At the RPBE ΔSCF on r²SCAN+rVV10 geometries level, a surface Ta atom (bonded to 5 N, and to N of the adsorbate; 0.5 Å below the adsorbate-free surface's top heavy atom; one of 3 alike) beside intact adsorbed Hf(NMe2)4 on distorted cubic TaN(100) without adsorbates (surface coverage 0.65 nm⁻²) (remark: its lab check passed, but had no case like this; the thin slab distorts; the surface is metastable, as it has a lower form; the slab is probably too thin, so it may be 0.4 eV off; its calibration, in a metal, may not carry over) shows a Ta 4f7/2 core-level binding energy (CLBE, Fermi-level reference, aligned to one measured peak) of 23.77 eV.
According to RPBE ΔSCF on r²SCAN+rVV10 geometries, a surface Ta atom (bonded to 10 Ta, and to Cl of the adsorbate; 0.1 Å above the adsorbate-free surface's top heavy atom; one of 3 alike) beside the adsorbed product of the step SiH2Cl2 → SiH2Cl* + Cl* on adsorbate-free Ta(110) (surface coverage 0.81 nm⁻²) (remark: its lab check passed, but had no case like this; the product may have lower forms) has a Ta 4f7/2 core-level binding energy (CLBE, Fermi-level reference, aligned to one measured peak) of 22.09 eV and a Ta 4f7/2 core-level shift with respect to the substrate line of 0.52 eV.